Computed values

crystal & case & method & result \\
\hline
cation-deficient wurtzite Zn$_{0.67}$Mg$_{0.33}$O with 4.17% of cation sites vacant to compensate Sc on 8.33% of cation sites & stress-free, one quasi-random Zn26Mg16Sc4O48 cell & r²SCAN+rVV10 & mean BEC of Zn perpendicular to c 2.01 e; mean BEC of Zn along c 2.05 e; mean BEC of Mg perpendicular to c 1.89 e; mean BEC of Mg along c 2.03 e; mean BEC of Sc perpendicular to c 3.16 e; mean BEC of Sc along c 3.54 e \\
wurtzite ZnS containing 4.17 at.% calcium relative to total cations & stress-free, one quasi-random Zn46Ca2S48 cell & r²SCAN+rVV10 & mean BEC of Zn perpendicular to c 1.93 e; mean BEC of Zn along c 2.02 e; mean BEC of Ca perpendicular to c 2.15 e; mean BEC of Ca along c 2.32 e; mean BEC of S perpendicular to c -1.94 e; mean BEC of S along c -2.03 e \\
wurtzite ZnS containing 16.7 at.% magnesium relative to total cations & stress-free, one quasi-random Zn40Mg8S48 cell & r²SCAN+rVV10 & mean BEC of Zn perpendicular to c 1.92 e; mean BEC of Zn along c 2.01 e; mean BEC of Mg perpendicular to c 1.94 e; mean BEC of Mg along c 2.03 e; mean BEC of S perpendicular to c -1.92 e; mean BEC of S along c -2.01 e \\